Computed values

With PBEsol, we obtain for H at the 52.2° Σ75 (3 -4 0)/(2 -11 10) asymmetric GB in bcc W (minimum-energy arrangement found, solute density 2.66 atoms nm⁻²) (remark: not checked against measurements) an average segregation energy per solute atom (reference: most stable site in bulk W, negative if bound) of -1.14 eV.